| Crystal | Case | Method | Remark | Result |
|---|---|---|---|---|
| ZB gallium arsenide | substitutional Hf impurity at the Ga site, charge state +1 | DFT-PBEsol | from a small supercell, whose images affect the defect strongly | Hf self-force constant (same in all directions) 13.4 eV/Å² |
| c-indium oxide | substitutional Hf impurity at the In site, In(C2) site, q = +1 | DFT-HSE06 | - | on-site IFC of Hf (softest axis) 22.9 eV/Å²; on-site force constant of Hf along the intermediate principal axis 24.0 eV/Å²; on-site IFC of Hf (stiffest axis) 24.3 eV/Å² |